Computed values

hexagonal GaS, (0001) in-plane biaxial strain of +4.5%, no out-of-plane cell relaxation by r²SCAN → calculated energy band gap 1.24 eV [observed: unstrained GaS (P63/mmc): band gap 2.5 eV]
BiLiO$_2$ [R$\bar{3}$m] by r²SCAN → calculated energy band gap 1.50 eV